{"formula": "hollandite TiO2", "sg": "I4/m", "xc": "r²SCAN", "theoretical density [g/cm³]": 3.45, "decomposition energy ΔEd (compound minus competing phases) [meV/atom]": 65, "cohesive energy per atom [eV atom⁻¹]": 6.72, "experiment": "density = 3.46 g/cm³ (hollandite TiO2(H)); TiO2 (rutile, P42/mnm): cohesive energy = 6.63 eV per atom"}
{"formula": "orthorhombic ScTiN", "sg": "No. 74", "xc": "r²SCAN", "theoretical density [g/cm³]": 4.14, "cohesive energy per atom [eV atom⁻¹]": 5.89, "DOS at the Fermi level [per eV per atom]": 0.589}
{"formula": "rhombohedral Mg2CoMoO6", "sg": "No. 146", "xc": "r2SCAN+U", "theoretical density [g/cm³]": 4.71, "decomposition energy ΔEd (compound minus competing phases) [meV/atom]": 50}
{"formula": "tetragonal Li2HgO2", "sg": "No. 139", "xc": "r2SCAN+rVV10", "theoretical density [g/cm³]": 5.97, "decomposition energy ΔEd (compound minus competing phases) [meV/atom]": -106, "cohesive energy per atom [eV atom⁻¹]": 3.43}
{"formula": "rhombohedral ordered InI0.5Cl0.5", "sg": "No. 166", "xc": "r2SCAN+rVV10", "theoretical density [g/cm³]": 4.86, "decomposition energy ΔEd (compound minus competing phases) [meV/atom]": 71, "cohesive energy per atom [eV atom⁻¹]": 2.71}
{"formula": "tetragonal AgHg2SbI2", "sg": "No. 122", "xc": "r²SCAN", "theoretical density [g/cm³]": 6.57, "decomposition energy ΔEd (compound minus competing phases) [meV/atom]": 17, "cohesive energy per atom [eV atom⁻¹]": 1.69}
{"formula": "trigonal PdTeSe", "sg": "No. 164", "xc": "r2SCAN+rVV10", "theoretical density [g/cm³]": 7.90, "decomposition energy ΔEd (compound minus competing phases) [meV/atom]": 17, "cohesive energy per atom [eV atom⁻¹]": 3.54, "DOS at the Fermi level [per eV per atom]": 0.50}
{"formula": "cubic TiRuRhIn", "sg": "No. 216", "xc": "GGA-PBEsol", "theoretical density [g/cm³]": 10.07, "DOS at the Fermi level [per eV per atom]": 0.12}